First-principles data

| Compound | System | Functional | Remark | O 1s BE shift (initial state only) vs. mean O BE of the defect-free film [eV] | Initial-state contribution to the O 1s binding energy shift, referenced to the same atom with no defect present [eV] |
|---|---|---|---|---|---|
| amorphous InGaZnO4 of low density (5.53 g/cm³) | O atom (bonded to 1 In and 2 Ga; 2.98 Å from the defect) at an O vacancy holding one H (charge +1; as H on metal; the missing O was bonded to 1 Ga and 2 Zn; nearest metals Ga at 1.7 Å, Zn at 2.0 Å, Ga at 3.0 Å, Zn at 3.1 Å and Ga at 3.7 Å) | r²SCAN | not checked against measurements; a learned potential made the glass; without the cell's charged background, about 0.2 eV higher per unit of positive charge; with the core hole its sign may differ | -0.04 | 0.10 |